Computed values

crystal	space group	case	theory	remark	result
interstitial oxygen near the 4H-SiC(11-20)/SiO2 interface	-	1.4 Å into the 4H-SiC from interface 1, bonded to 2 Si at charge +2, bonded to 3 Si at charge -2	HSE06	one site in one model; shallow levels aren't counted; includes a wider rearrangement of the stack; its rebonding leaves an atom further out short of a bond; the defect moves or rebonds away from this site	favored charge state with the Fermi energy at the 4H-SiC VBM 1 e; lowest-formation-energy charge state at the 4H-SiC conduction band minimum 0.00 e
a W vacancy near the interface of amorphous HfO2 on monolayer WSe2	-	3.2 Å into the monolayer WSe2 from interface 1, at a site bonded to 6 Se	HISS	one site in one model; the carrier is trapped on other atoms nearby; the same calculation in HSE06 missed its lab check	(-1/-2) charge transition level above the VBM of monolayer WSe2 0.79 eV
wurtzite aluminum nitride	-	Mg replacing Al complexed with Hf replacing Al, charge +1, spin 1/2, about Cs symmetry, nucleus: Al with 4 N at 1.89 to 1.90 Å, 2.85 Å from the atom with the most spin	PBEsol on HSE06 geometries	the isotropic part lacks core polarization	a_iso(²⁷Al) 4.09 MHz; b(²⁷Al) = (A∥ − A_iso)/2 0.32 MHz
unpassivated (10-10) face of wurtzite ZnO	-	ordered monolayer of the phosphonic acid C12H24F3O3P (R-PO(OH)2 → RPO3H* + H*, R = 12,12,12-trifluorododecyl, H* on a surface anion), 2.39 molecules per nm², 2 per cell	rev-vdW-DF2	this kind of calculation missed its lab check; such tilts were far too large; protons moved, so the layer isn't quite the equation's product	mean θ_tilt (tail axis to surface normal) 63 °
bare CoSi2(111), ending in a Si-Co-Si trilayer	-	surface Co atom (bonded to 7 Si, and to Cl of the adsorbate; 0.4 Å below the adsorbate-free surface's top heavy atom) beside intact adsorbed MoOCl4, coverage 0.91 per nm²	RPBE ΔSCF on r2SCAN+rVV10 geometries	its lab check passed, but had no case like this; partly dissociated, with a bond stretched by over 18%; its calibration, in a metal, may not carry over; at best metastable, as a reacted form is lower	Co 2p3/2 core-level binding energy (CLBE, Fermi-level reference, aligned to one measured peak) 778.33 eV
Sn_Ti in TiSi(210) (Si/Ti-terminated, site depth 3.1 Å)	-	axes b < c < a	rev-vdW-DF2	-	Sn height above the topmost atoms of the clean surface -2.43 angstrom; Δr(Sn) relative to the lattice site 0.73 angstrom; distance between Sn and the closest Si atom 2.69 angstrom; distance between Sn and the closest Ti atom 2.72 angstrom; net charge on tin (Bader partitioning) -0.01 e; max. host atom displacement 0.85 angstrom
amorphous In-Ga-Zn oxide (In:Ga:Zn = 1:4:1)	-	O atom (of a hydroxyl; neighbours Zn at 1.91 Å (which has 4 O), In at 2.18 Å (6 O); H at 0.973 Å; 0.97 Å from the defect) at interstitial H (charge +1; as a hydroxyl; nearest metals Zn at 2.4 Å, Ga at 2.6 Å, In at 2.7 Å, Ga at 2.9 Å and Ga at 3.3 Å), 1 eV broadening, energy scale calibrated to ZnO's measured peak	LAK with a full core hole on r2SCAN geometries	not checked against measurements; a learned potential made the glass	σ_peak (O K-edge absorption, 1st of 2 peaks) 1.35 Mb; σ_abs at O K-edge peak 2 of 2 1.00 Mb
BAs:Te (F-43m, [Te] = 2.3×10²¹ cm⁻³, 6.25% of the As sublattice)	-	periodic array of neutral dopants, at the undoped r2SCAN lattice, no spin-orbit coupling	r2SCAN	not checked against measurements	Fermi level relative to the conduction band minimum 0.439 eV
ordered In0.5Al0.5P	P-4m2, No. 115	As replacing Al, with the pure elements as reservoirs	rev-vdW-DF2 with HSE06 band edges	not checked against measurements	E_form (EF at midgap) 2.76 eV; stable charge state q at midgap EF 0.00 e
monoclinic hafnium oxide	P21/c, No. 14	Si replacing Hf complexed with S replacing O, charge 0, on the O site with 4 Hf at 2.14 to 2.25 Å, atom: S with 1 Si at 2.20 Å, 3 Hf at 2.50 to 2.61 Å and 4 O at 2.66 to 2.84 Å, part of the defect	PBEsol ΔSCF on r2SCAN geometries	such values missed their lab check, which had only other elements	S 2p XPS chemical shift vs. S on the O site (q = 0) 0.61 eV
amorphous InGaZnO4 (cooled at 3 K/ps)	-	O atom (bonded to 1 In, 1 Ga and 1 Zn; 2.51 Å from the defect) at an O vacancy holding one H (charge -1; as H on metal; the missing O was bonded to 1 In, 1 Ga and 1 Zn; nearest metals Ga at 1.6 Å, In at 1.9 Å, Zn at 1.9 Å, Ga at 3.2 Å and In at 3.5 Å)	LAK on r2SCAN geometries	such values missed their lab check; a learned potential made the glass; metals trap two of the electrons, and in HSE06 such forms are almost never as stable as charge +1; includes a lasting rearrangement of the glass; the sign means little, as η is near 1	¹⁷O quadrupolar coupling constant C_Q -3.22 MHz
bare (10-10)-oriented GaN substrate	-	etch step CCl4(g) → CCl3 (on 2 Ga) + Cl (on 1 Ga), where the CCl3 is held only through its Cl, with no bond from its C to the surface (CCl4 breaking its C-Cl bond), 0.99 nm² cell	r2SCAN+rVV10	a structure isn't fully relaxed	out-of-plane dipole change per cell at the transition state (relative to the surface before reaction, positive outwards) 0.42 e Å